Cu2CdGeTeS3 (space group C2), temperature: 300 by r2SCAN meta-GGA => LTC in the direction of easiest heat flow at 300 K from the phonon Boltzmann equation at the r2SCAN level 2.79 W/(m·K), directionally averaged lattice thermal conductivity κl at 300 K for a monoisotopic composition (Peierls–Boltzmann equation, r2SCAN) 2.68 W/(m·K), r2SCAN BTE 4ph share of heat-carrying phonon scattering at T = 300 K 10.9 %, mean free path above which phonons carry half of the heat at 300 K (Boltzmann transport, r²SCAN) 129.8 nm, r2SCAN-BTE κl ∥ a at 300 K 2.78 W/(m·K), b-axis κl at T = 300 K obtained by solving the BTE with the r²SCAN functional 2.68 W/(m·K)